Simulation summary

At the PBE level, SrCeO3 (strontium cerate) (No. 156) ((0001) in-plane biaxial strain of +2.4%, no out-of-plane cell relaxation) shows a mean nearest-neighbour (NN) spacing of 2.333 Å and a shortest Sr nearest-neighbour distance of 2.454 Å.
At the PBE level, Be5Fe2Al4 (No. 12) ((001) in-plane biaxial strain of -3.6%, no out-of-plane cell relaxation) shows a mean nearest-neighbour (NN) spacing of 2.240 Å, a shortest Al nearest-neighbour distance of 2.402 Å and a distance from aluminum to the furthest atom in its first coordination sphere of 2.919 Å.
According to PBEsol, BaSrZr2O6 (Amm2) (+1% uniaxial strain along [001], other dimensions held) has a mean nearest-neighbour (NN) spacing of 2.206 Å, a shortest Sr nearest-neighbour distance of 2.653 Å and a distance from strontium to the furthest atom in its first coordination sphere of 3.300 Å.
According to r2SCAN, CuCrS2 (copper chromium disulfide) (No. 160) ((0001) in-plane biaxial strain of +3%, no out-of-plane cell relaxation) has a mean nearest-neighbour (NN) spacing of 2.318 Å, a shortest S nearest-neighbour distance of 2.217 Å and a distance from sulfur to the furthest atom in its first coordination sphere of 2.547 Å.
According to LDA, LuAlO3 (LuAP) (No. 148) (cell parameters taken from ScAlO3) has a mean nearest-neighbour (NN) spacing of 1.886 Å and a mean distance d_avg of the 6 nearest atoms from the Lu site of 2.159 Å.
At the PBEsol level, Ag5CuSn2 (No. 6) (ε = +1% along [100], all other strain components zero) shows a mean nearest-neighbour (NN) spacing of 2.860 Å, a shortest Sn nearest-neighbour distance of 2.839 Å and a distance from tin to the furthest atom in its first coordination sphere of 3.015 Å.
At the r2SCAN level, ZnSnN2 (zinc tin nitride) (No. 46) (cell parameters taken from ZnGeN2) shows a mean nearest-neighbour (NN) spacing of 1.918 Å and a mean distance d_avg of the 4 nearest atoms from the Sn site of 1.977 Å.
At the PBE level, Ni2MnSn (No. 225) (cell parameters taken from Ni2MnGa) shows a mean nearest-neighbour (NN) spacing of 2.514 Å and a mean distance d_avg of the 8 nearest atoms from the Sn site of 2.514 Å.
According to PBE, Cr2AlC (chromium aluminum carbide) (No. 194) (cell parameters taken from V2AlC) has a mean nearest-neighbour (NN) spacing of 2.188 Å and a mean distance d_avg of the 3 nearest atoms from the Cr site of 1.990 Å.
According to PBE, Li2TaNbO6 (No. 146) ((0001) in-plane biaxial strain of +1.5%, no out-of-plane cell relaxation) has a mean nearest-neighbour (NN) spacing of 1.976 Å, a shortest Li nearest-neighbour distance of 2.185 Å and a distance from lithium to the furthest atom in its first coordination sphere of 2.363 Å.
According to r2SCAN+D3(BJ), ZrSSe (No. 10) (cell parameters taken from SnSSe) has a mean nearest-neighbour (NN) spacing of 2.609 Å and a mean distance d_avg of the 6 nearest atoms from the Zr site of 2.631 Å.
At the PBEsol level, LaYGa2O6 (No. 123) (cell parameters taken from LaYAl2O6) shows a mean nearest-neighbour (NN) spacing of 2.014 Å and a mean distance d_avg of the 6 nearest atoms from the Ga site of 1.864 Å.
At the PBEsol level, Zr2SiN4 (Imma) (on the lattice of Ge2SiN4) shows a mean nearest-neighbour (NN) spacing of 1.853 Å and an average distance from the Zr site to its first coordination shell of 1.989 Å.
At the PBE level, TaSiC2 (No. 156) ((0001) in-plane biaxial strain of +1.5%, no out-of-plane cell relaxation) shows a mean nearest-neighbour (NN) spacing of 1.989 Å, a shortest Ta nearest-neighbour distance of 2.041 Å and a distance from tantalum to the furthest atom in its first coordination sphere of 2.179 Å.
At the PBE level, NbMo (No. 65) (under +5.4% shear between [010] and [001]) shows a mean nearest-neighbour (NN) spacing of 2.782 Å, a shortest Nb nearest-neighbour distance of 2.782 Å and a distance from niobium to the furthest atom in its first coordination sphere of 2.812 Å.
According to PBEsol, Hf2Zr2CN3 (No. 187) (cell parameters taken from Hf2Mo2CN3) has a mean nearest-neighbour (NN) spacing of 2.201 Å and a mean distance d_avg of the 6 nearest atoms from the Zr site of 2.259 Å.